First-principles data

[MS2] VAsBr [No. 156]: density of electronic states g(E) within roughly 0.2 eV on either side of the Fermi level = 0.357 states/eV per atom, average electron speed at the Fermi level = 1.431 10⁵ m/s, DOS spin polarization near EF = 64.24 %, max. atomic spin moment ms = 1.041 Bohr magnetons
[LDA] ScNbS2Se2 [No. 12], sheet, 1L: density of electronic states g(E) within roughly 0.2 eV on either side of the Fermi level = 0.182 states/eV per atom
[revPBE] Cu2NCl [C2] (remark: doubtful): density of electronic states g(E) within roughly 0.2 eV on either side of the Fermi level = 0.186 states/eV per atom
[PBEsol] Nb4CN2(100) slab [No. 119], 4.4-Å-thick slab: density of electronic states g(E) within roughly 0.2 eV on either side of the Fermi level = 0.612 states/eV per atom
[LDA] ScTaGe4(110) slab [No. 22], 6.7-Å-thick slab: density of electronic states g(E) within roughly 0.2 eV on either side of the Fermi level = 0.471 states/eV per atom
[PBEsol] W [Im-3m], (111) surface, 4.6 Å film (remark: doubtful): density of electronic states g(E) within roughly 0.2 eV on either side of the Fermi level = 0.594 states/eV per atom
[WC] 3R-TaS2 [No. 160], sheet, number of layers: 2: density of electronic states g(E) within roughly 0.2 eV on either side of the Fermi level = 0.736 states/eV per atom
[PBE] Ge2SiC [No. 160]: density of electronic states g(E) within roughly 0.2 eV on either side of the Fermi level = 0.131 states/eV per atom